- amorphous HfO2 with 6.7 OH per nm², reaction O-H* + ZrCp(NMe2)3 → O-Zr(C5H5)(NMe2)2* + HNMe2 (ZrCp(NMe2)3 = (cyclopentadienyl)tris(dimethylamido)zirconium) at a full inhibitor layer of (dimethylamino)trimethylsilane (bound by SiMe3(NMe2) + H* → SiC3H9* + C2H7N; 2.5 per nm²), less one molecule per cell,, 1.19 nm² cell, gas at 10 Pa: transition-state theory on rev-vdW-DF2//r2SCAN+rVV10 (remark: not checked against measurements; a higher saddle may lie on the way; an unconfirmed saddle; one patch of a glass that a learned potential made; with estimated vibrations) Arrhenius activation energy of the reaction from the adsorbed state (250 °C) 0.80 eV, log10 of the rate constant of the reaction from the adsorbed state in s⁻¹ (250 °C) 1.4, log10 of the reverse rate constant in s⁻¹ (250 °C) 6.9, log10 of the reaction probability per collision (250 °C) -9.2
- (2×2) oxygen-covered Ru(0001) surface (¼ ML in threefold hcp sites), reaction HfCl4 → HfCl3* + Cl* at a full inhibitor layer of (dimethylamino)trimethylsilane (bound by SiMe3(NMe2) → SiC3H9* + C2H6N*; 1.1 per nm²), less one molecule per cell,, 1.76 nm² periodic slab, gas held at 10 Pa: transition-state theory on optB88-vdW//r2SCAN+rVV10 (remark: not checked against measurements; with estimated vibrations) Arrhenius activation energy of the reaction from the adsorbed state (250 °C) 0.51 eV, log10 of the rate constant of the reaction from the adsorbed state in s⁻¹ (250 °C) 8.2, log10 of the reverse rate constant in s⁻¹ (250 °C) 10.8, log10 of the forward rate per site in s⁻¹, ignoring the reverse reaction (250 °C) 4.1
- bare W(110), reaction C11H26NSi* → C8H17* + C3H9NSi* at a full inhibitor layer of (dimethylamino)dimethyl(octyl)silane (bound by SiMe2(nOct)(NMe2) → SiC11H26N* + CH3*; 1.3 per nm²), 1.48 nm² cell: rev-vdW-DF2//r2SCAN+rVV10 (remark: r2SCAN+rVV10 missed its lab check on layers' densities and losses; the products may lie far above their lowest places) reaction energy (to the adsorbed products) -0.09 eV
- bare (100) face of TiN, MoCl5 adsorbed on a full inhibitor layer of 1-octanethiol (bound by OctSH → C8H17S* + ½ H2; 5.6 per nm²), less one molecule per cell,, 1.78 nm² periodic slab, gas held at 10 Pa: transition-state theory on optB88-vdW//r2SCAN+rVV10 (remark: not checked against measurements; the adsorbed precursor is ionized, so this holds only at about one per cell; the reference layer relaxed to a lower form; with estimated vibrations) log10 of the equilibrium fractional coverage by the intact molecule, ignoring reactions (400 °C) -5.3
- a-SiO2 slab with 4.1 surface OH per nm², reaction O-[C3H9Si]* + SiH2I2 → O-SiH2I* + [C3H9Si]I at a full inhibitor layer of (dimethylamino)trimethylsilane (bound by SiMe3(NMe2) + H* → SiC3H9* + C2H7N; 2.8 per nm²), less one molecule per cell,, 1.45 nm² periodic slab, gas held at 10 Pa: transition-state theory on ωB97M-V//r2SCAN+rVV10 (remark: not checked against measurements; one patch of a glass that a learned potential made; the slab has a lower form; with estimated vibrations) log10 of the rate constant of the reaction from the adsorbed state in s⁻¹ (400 °C) -5.1
- Cu(111) (clean surface), reaction HfCp(OMe)3 → Hf(C5H5)(OMe)2* + OMe* (HfCp(OMe)3 = (cyclopentadienyl)trimethoxohafnium) at a full inhibitor layer of butanethiol (bound by BuSH → C4H9S* + ½ H2; 6.1 per nm²), less one molecule per cell,, 1.48 nm² periodic slab, gas held at 10 Pa: transition-state theory on r2SCAN+rVV10 (remark: not checked against measurements; the inhibitors move aside, over an unknown barrier; with estimated vibrations) Arrhenius activation energy of the reaction from the adsorbed state (250 °C) 2.72 eV, log10 of the prefactor of the reaction from the adsorbed state in s⁻¹ (250 °C) 10.5, log10 of the rate constant of the reaction from the adsorbed state in s⁻¹ (250 °C) -15.7, log10 of the forward rate per site in s⁻¹, ignoring the reverse reaction (250 °C) -23.0